PBE+U predicts that tin dioxide [P4₂/nmc] (remark: doubtful) has a reciprocal of the direction-averaged inverse hole effective mass of 2.721 mₑ.
WC gives cadmium metasilicate [R32] (remark: doubtful) a reciprocal of the direction-averaged inverse hole effective mass of 1.305 mₑ.
GGA-PBE predicts that tin carbide [P6₃mc] has a reciprocal of the direction-averaged inverse hole effective mass of 0.177 mₑ.
r2SCAN+rVV10 gives Al₅As₃GaP₃ [P3m1] (ε_biax = +1% in the (0001) plane) a reciprocal of the direction-averaged inverse hole effective mass of 0.304 mₑ.
GLLB-SC predicts that PbZrO3 [Pm-3m] (on the lattice of PbTiO3) has a reciprocal of the direction-averaged inverse hole effective mass of 0.460 mₑ.
r²SCAN predicts that Pb2SeTe [Pm] (+3% biaxial strain in the (010) plane, other dimensions held) has a reciprocal of the direction-averaged inverse hole effective mass of 0.227 mₑ and a mean biaxial stress (tension positive) of 1.934 GPa.
LDA predicts that Br₄CuGa [C2/m] (remark: doubtful: the gap is so narrow that the bands may be inverted) has a reciprocal of the direction-averaged inverse hole effective mass of 1.415 mₑ.
GGA-PBEsol predicts that calcium thiogallate [Cccm] (uniaxially strained by +1.5% along [100], zero transverse strain) (remark: doubtful) has a reciprocal of the direction-averaged inverse hole effective mass of 0.724 mₑ.
rSCAN gives BST50 [Fm3̄m] (remark: doubtful) a reciprocal of the direction-averaged inverse hole effective mass of 1.175 mₑ.
PBE+D3 predicts that Bi₄IO₄P [C2/m] (remark: doubtful: the gap is so narrow that the bands may be inverted) has a reciprocal of the direction-averaged inverse hole effective mass of 0.367 mₑ.
r²SCAN predicts that cubic silicon nitride (ε_biax = -0.75% in the (001) plane) (remark: doubtful) has a reciprocal of the direction-averaged inverse hole effective mass of 0.857 mₑ.
GGA-PBEsol gives monoclinic sodium hydroxide (ε_biax = -2% in the (001) plane) (remark: doubtful) a reciprocal of the direction-averaged inverse hole effective mass of 1.279 mₑ.
MS2 gives CuIn₂LiSe₄ [I4̄] (ε_biax = -0.5% in the (001) plane) a reciprocal of the direction-averaged inverse hole effective mass of 0.314 mₑ.
revTPSS gives a 2D sheet of GeSe₂Sn a reciprocal of the direction-averaged inverse hole effective mass of 0.140 mₑ.
PW91 gives Al₇As₂N₂P₃ [Imm2] (remark: doubtful) a reciprocal of the direction-averaged inverse hole effective mass of 0.363 mₑ.
PBE+D3(BJ) predicts that HfPtS₂Se₂ [P2/m] has a reciprocal of the direction-averaged inverse hole effective mass of 0.502 mₑ.
TASK gives AlGa₃O₆ [Cm] a reciprocal of the direction-averaged inverse hole effective mass of 3.065 mₑ.
GGA-PBEsol predicts that MoO₆W [Amm2] (ε_biax = +0.8% in the (001) plane) (remark: doubtful) has a reciprocal of the direction-averaged inverse hole effective mass of 1.622 mₑ.
PBE+D4 gives double perovskite AlO₆SbSr₂ (at a pressure of 5 GPa) (remark: doubtful) a reciprocal of the direction-averaged inverse hole effective mass of 0.919 mₑ.
GGA-PBE predicts that Br₃Cl₃Cs₂Sn₂ [P4̄m2] has a reciprocal of the direction-averaged inverse hole effective mass of 0.091 mₑ.
GGA-PBEsol predicts that 15R-silicon carbide (ε_biax = +1% in the (0001) plane) has a reciprocal of the direction-averaged inverse hole effective mass of 0.537 mₑ, a strain energy per atom of 3.763 meV atom⁻¹ and a mean biaxial stress (tension positive) of 5.728 GPa. Experimentally, unstrained SiC (4H, P63mc) has a hole mass of 1 m_e (density-of-states).
revPBE gives insoluble anhydrite (calcium sulfate) (ε_biax = +1% in the (100) plane) (remark: doubtful) a reciprocal of the direction-averaged inverse hole effective mass of 3.643 mₑ.
AM05 predicts that GeO₈Si₂Zr [P3m1] (lattice fixed to that of TiGeSi₂O₈) has a reciprocal of the direction-averaged inverse hole effective mass of 1.984 mₑ.
RPBE predicts that La₂O₇ScTa [Cmmm] (lattice fixed to that of La₂LuTaO₇) has a reciprocal of the direction-averaged inverse hole effective mass of 1.469 mₑ.
r²SCAN predicts that wurtzite CuCl [P63mc] has a reciprocal of the direction-averaged inverse hole effective mass of 1.177 mₑ. In experiments on CuCl (F-43m), the hole mass is 2 m_e.
LDA gives CO₆Sn₂ [C222] (remark: doubtful) a reciprocal of the direction-averaged inverse hole effective mass of 3.515 mₑ.
r2SCAN+D3(BJ) predicts that AlIn₅P₆ [Cm] (uniaxial strain ∥ [001]: -1.5%) has a reciprocal of the direction-averaged inverse hole effective mass of 0.225 mₑ.
GGA-PBEsol gives Al8P3As5 [Pm] (-3.6% uniaxial strain along [001], other dimensions held) a reciprocal of the direction-averaged inverse hole effective mass of 0.287 mₑ, a strain energy per atom of 13.80 meV atom⁻¹ and an applied uniaxial stress (σ > 0 for tension) of -5.607 GPa.
GGA-PBEsol gives GaInN₄ScY [P2/m] (uniaxial strain ∥ [100]: -0.8%) (remark: doubtful: the gap is so narrow that the bands may be inverted) a reciprocal of the direction-averaged inverse hole effective mass of 0.517 mₑ.
LDA predicts that BInN₂ [R3m] has a reciprocal of the direction-averaged inverse hole effective mass of 0.384 mₑ.
GGA-PBEsol gives LiNbO2 [P63/mmc] (+2% biaxial strain in the (0001) plane) a reciprocal of the direction-averaged inverse hole effective mass of 0.582 mₑ, a strain energy per atom of 11.79 meV atom⁻¹ and a mean biaxial stress (tension positive) of 10.22 GPa.
PBE+D3(BJ) predicts that antimony selenoiodide [Pnma] (uniaxially strained by +1% along [100], zero transverse strain) (remark: doubtful) has a reciprocal of the direction-averaged inverse hole effective mass of 0.643 mₑ.